{"compound": "hcp Zr (30-32)[1-210] symmetric tilt grain boundary", "method": "GGA-PBEsol", "remark": "not checked against measurements; a lower structure may exist; may depend on the cell's size", "work of separation per unit area [J m-2]": 3.16}